Computed values

| formula | symmetry | case | functional | result |
|---|---|---|---|---|
| CaBe2P2 | P-3m1 | - | r²SCAN | bulk modulus B 85 GPa |
| AgCuAl2S4 | I-4 | temperature: 300 | Boltzmann equation in r2SCAN | isotropic average of the lattice thermal conductivity tensor at 300 K (Boltzmann transport, r2SCAN meta-GGA) 2.03 W/m-K; smallest eigenvalue of the κL tensor at 300 K (r2SCAN-BTE) 1.80 W/m-K; anisotropy factor κ_lat(max)/κ_lat(min) at T = 300 K from the BTE with the r2SCAN meta-GGA 1.19; r2SCAN Boltzmann-equation mean phonon linewidth relative to frequency at 300 K 3.35 %; r2SCAN BTE coherent share of κ_lat at 300 K 7.11 % |
| CaAuCd | Pnma | - | r²SCAN | TDDFT absorption depth at 30.4 nm 12.3 nm; TDDFT absorption depth at 58.4 nm 18.3 nm; TDDFT reflectance at 30.4 nm 1.48 %; TDDFT reflectance at 58.4 nm 1.6 % |
| In3GaN4 | Cm | - | r²SCAN | density 6.74 g/cm^3; energy relative to the most stable decomposition products 47 meV atom⁻¹; crystal binding energy relative to isolated atoms 3.84 eV per atom |
| ThMg3 | P6_3/mmc | - | r²SCAN | density 4.90 g/cm^3; energy relative to the most stable decomposition products 41 meV atom⁻¹; crystal binding energy relative to isolated atoms 2.73 eV per atom; DOS(EF) 0.59 per eV per atom |
| AgCuGa2Se4 | I-4 | - | HSE06 | computed Eg 1.31 eV |
| Ag8Au3 | C2/m | - | r²SCAN | density 12.66 g/cm^3; energy relative to the most stable decomposition products 1 meV atom⁻¹; crystal binding energy relative to isolated atoms 3.08 eV per atom; DOS(EF) 0.26 per eV per atom |
| wurtzite-derived Zn3MoN4 | - | temperature: 300, grain: 50 | Boltzmann equation in PET-MAD, on a structure that the potential relaxed and DFT didn't | Tr(κL)/3 at 300 K (BTE, ML interatomic potential) 38.09 W/m-K; κL along the highest-κL direction (BTE, MLIP, 300 K) 39.92 W/m-K; MLIP-BTE phonon thermal conductivity at 300 K, minimised over all directions 36.85 W/m-K; κL anisotropy (max/min) at 300 K from the phonon BTE with an ML potential 1.08; average isotopically pure lattice thermal conductivity at 300 K (BTE, machine-learning potential) 42.09 W/m-K; average phonon linewidth as a percentage of frequency at 300 K from a BTE calculation with a machine learning potential (MLP) 0.99 % |
| CoPdSn4 | P4/mmm | (102) surface | r²SCAN | E_vac − EF 4.36 eV |
| hexagonal antiperovskite Ba3SbN | P6_3/mmc | - | HSE06 | computed Eg 1.42 eV |
| SnV2O6 | P-31m | (11-22) surface | r²SCAN | E_vac − EF 5.44 eV |
| BiCdO2Br | I4mm | - | r2SCAN+D4 | frequency of the lowest-lying optic mode at the zone centre 25 cm^-1; frequency of the highest optical mode at the Γ point (LO–TO splitting included) 528 cm^-1 |
| InGa7N8 | Cm | - | HSE06 | computed Eg 2.69 eV |
| ScRh6Ge4 | P-6m2 | - | r²SCAN | cell volume per atom 15.1 Å³ per atom |
| Ca3Pt4Zn7 | C2/m | - | r²SCAN | net spin moment 0.00 μB per atom |
| Bi3MgO6 | R-3 | - | r2SCAN+rVV10 | largest site-resolved magnetic moment 0.14 Bohr magnetons; magnetization 0.08 T; absolute value of the spin polarization at EF 91 %; min(E_non-FM) − EFM 6 meV per magnetic atom |